First-principles data

| formula | symmetry | case | method | remark | result |
|---|---|---|---|---|---|
| adsorbate-free Cu (111) facet | - | O atom (bonded to C and Si, and to Cu of the surface; one of 2 alike) of intact adsorbed Si(OMe)4, adsorbed at an areal density of 1.14/nm² | PBEsol ΔSCF on r²SCAN+rVV10 geometries | its lab check passed, but had no case like this | O 1s core-level binding energy relative to E_F (calibrated against one experimental peak) 532.92 eV |
| monoclinic indium gallium zinc oxide InGaZnO4 | P2/m, monoclinic | aluminum-fluorine pair (Al_Ga–F_i), no cation disorder, net spin moment per supercell 1 μB in charge state 0 and 0 μB in charge state -1 | DFT-r2SCAN | from an extrapolated curve; such barriers missed their lab check, and real ones can be far lower | activation barrier for capture of an electron at charge 0, Marcus model 0.67 eV; classical barrier for hole capture at charge state -1 (configuration-coordinate diagram) 0.02 eV; nonradiative hole capture barrier in the Marcus approximation, charge state -1 before capture 0.02 eV |
| tetragonal CuAl2 intermetallic | I4/mcm, tetragonal | fluorine-vacancy pair (F_i–V_Cu) | DFT-r2SCAN | not checked against measurements; only metastable, as the same atoms are lower as a pair | formation energy relative to the most stable F site in the extreme Cu-rich limit, where a native defect has zero formation energy 1.60 eV; formation energy relative to the most stable F site in the extreme Al-rich limit, where a native defect has zero formation energy 0.71 eV; E_f − E_f,min for F sites at mid-range chemical potentials 1.15 eV |
| slab model of the antipolar orthorhombic Pbca HfO2 (001) surface (free-standing, 6 cation layers) | - | Miller indices referred to the 10.0 × 5.2 × 5.0 Å cell, unpassivated, 1 Al_Hf + 1 H_i per 52 Å² surface cell, dopants in the outermost cation layer | LDA on r²SCAN+rVV10 geometries | the same calculation in r2SCAN+rVV10 missed its lab check | segregation energy E_seg relative to the slab centre (negative = favourable) -2.048 eV per Al |
| reaction 5/2 [Al(N(CH3)2)3]2(g) + ZrCpCl3(g) → ZrAl3(s) + AlCp(g) + AlCl3(g) + 15 CH3NCH2(g) + 15/2 H2(g) | - | - | rev-vdW-DF2 | this method missed its lab check, putting depositions too far uphill | reaction energy without zero-point or thermal corrections 27.82 eV; reaction Gibbs energy at 200 °C with all gaseous species at partial pressures of 1 bar 9.30 eV; reaction Gibbs energy at 300 °C with all gaseous species at partial pressures of 1 bar 6.05 eV; reaction Gibbs energy at 400 °C with all gaseous species at partial pressures of 1 bar 2.79 eV |
| the aqueous cleavage of the Si-N bond of SiF3-N(SiH3)2 (a cluster model of silicon nitride) by HF | - | 4 further explicit waters, etchant at 1 mol/L, associative path | ωB97M-V/SMD//B3LYP-D4 | this method missed its lab check; rough, as its top isn't a saddle; ωB97M-V's Si-N barriers are far below those from measured etch rates | electronic part (gas phase) of the Gibbs activation barrier at 25 °C -26.3 kJ mol⁻¹; solvation part of ΔG_act (continuum model, T = 25 °C) 0.9 kJ mol⁻¹; ZPE contribution to ΔG‡ at 25 °C 6.4 kJ mol⁻¹; thermal enthalpy term ΔH‡_therm of the Gibbs energy of activation at 25 °C 3.0 kJ mol⁻¹; activation entropy term −TΔS‡ at 25 °C 49.9 kJ mol⁻¹ |
| unfunctionalized RuAl(110) | - | ordered monolayer of the carboxylic acid C12H24O2 (R-COOH → RCOO* + ½ H2, R = undecyl) | optB88-vdW on rev-vdW-DF2 geometries | not checked against measurements; r2SCAN+rVV10's magnetism here may be an artefact; a small difference, which magnifies errors | reaction energy ΔE_r per molecule inserted into the monolayer (from 3.19 to 3.99 molecules/nm², negative if downhill) -2.8 eV; reaction energy ΔE_r per molecule inserted into the monolayer (from 3.99 to 5.32 molecules/nm², negative if downhill) -3.1 eV |
| loss of the cyclic CCHCHCHCH ligand from adsorbed Pt(cyclo-CCHCHCHCH) to the Pt(111) surface, leaving Pt* | - | - | harmonic transition-state theory on RPBE//rev-vdW-DF2 | the saddle has no imaginary mode on a rigid slab | log10(k_rev/s⁻¹) at 300 °C, per site at unit coverages 11.5 |